## parallel bilayer of GaSe-type AlSe in AbbA BccB stacking, site letters run upward through the stack, cations lowercase and anions uppercase
rev-vdW-DF2 results
remark: not checked against measurements; sensitive to the choice of valence shells
interlayer separation measured between the facing planes of atoms: 3.271 Å

## monoclinic hafnia (#14), V_O, O site with CN = 3, net defect charge +2 e
PBEsol (partly with r²SCAN force constants) + T-matrix results
remark: not checked against measurements; the defect's scattering is probably a little low; a charged defect's resonance can depend on the cell's size; the host's anharmonic force constants fit less well than usual; a lower structure may have been missed; this charge state may not be the stable one
lowest resonant phonon-scattering frequency, sharp or broad, from the scattering phase shifts: 5.2 THz

## a-InGaZnO4 slab with a surface OH concentration of 6.9 per nm², reaction O-H* + In(NMe2)3 → O-In(NMe2)2* + HNMe2 (first ligand exchange), cell area 1.16 nm²
rev-vdW-DF2//r²SCAN+rVV10 results
remark: not checked against measurements; one patch of a glass that a learned potential made
initial-state adsorption energy ΔE_ads (negative if energetically favourable): -2.92 eV
overall reaction energy ΔE (isolated reactants → isolated products): -1.63 eV
ΔE_rxn (separated reactants → separated products, best site found): -2.31 eV
reaction energy ΔE from non-interacting reactants to adsorbed products, desorption not included: -2.32 eV
E_des of the gas-phase product: 0.69 eV

## zirconium disilicide (#63), Li diffusing by the vacancy mechanism, on Si's site, paired with a Si vacancy, axes c < a < b
r2SCAN meta-GGA results
remark: not checked against measurements
solute–vacancy binding energy (positive = attractive): -0.30 eV

## low-cristobalite SiO2 (101) facet carrying trimethylsilyloxy groups at 2.4/nm² and OH at 2.4/nm², C atom (in a molecule with no bond to the surface; bonded to 3 H and C; one of 4 alike) of intact adsorbed Si(OEt)4, areal coverage of 0.61 per square nanometer
PBEsol ΔSCF on r²SCAN+rVV10 geometries results
remark: not checked against measurements; one of several forms of this termination
ΔBE(C 1s) relative to the C bonded to 3 H and C in gaseous tetraethyl orthosilicate: -0.78 eV

## gaseous Nb(NH2)3F2
ωB97X-D3(BJ) results
μ: 0.67 D

## H_i defect in amorphous In-Zn oxide, cation ratio In:Zn = 1:2
HSE06 (relaxed in HSE06) results
remark: a learned potential made the glass; the activation energy is too high, to judge by measurements
σ(Em) for long-range migration from the deepest site, over samples, q = +1: 0.14 eV

## clean Ru(0001) surface, band of the rock of CH2 bonded to C and three Ru (one mode per cell) at the reacting site before the step Et* + H* → C2H6 (earlier: C2H6 dissociates at a bond to H), 1.0 nm² surface cell
DFT (PBEsol) results
remark: not checked against measurements
infrared intensity per cell for polarization perpendicular to the surface: 0.0 km/mol